Q: What does DFT-PBEsol give for Mn6N [P-31m] (+1.6% biaxial strain in the (0001) plane) (remark: without LO-TO splitting)?
A: The highest optical phonon frequency at Γ is 674 1/cm.

Q: What does DFT-PBEsol give for MgZrGa2 [P4/mmm]?
A: The electronic DOS in a window of about ±0.2 eV centered on the Fermi energy is 0.300 states/eV per atom, the mean Fermi speed is 7.288 10⁵ m/s, the isotropic shear modulus μ (Hill approximation) is 64.28 GPa, the isotropic Young's modulus in the Voigt–Reuss–Hill (VRH) scheme is 157.0 GPa, the C11 is 166.7 GPa and the C12 is 42.08 GPa.

Task: estimate the r2SCAN+SOC result for SnSi4Ge2C [Cm].
Answer: enthalpy of mixing ΔH_mix from the Cm end members SnSi6C and SnGe6C 7.909 meV/atom

Q: What does vdW-DF2 give for O1-NiO2 [P-3m1] (+0.8% uniaxial strain along [1-100]) (remark: doubtful: it relaxed to a cell whose proportions differ from the given one's by over 8%)?
A: The volume per atom is 11 Å³/atom.